Simulation summary

Within r2SCAN, YPtSi3 (P2/m, #10) is found to have a mean Bader basin volume (Y) of 15.0 Å³, a mean Bader basin volume (Pt) of 25.3 Å³ and a mean Bader basin volume (Si) of 16.5 Å³.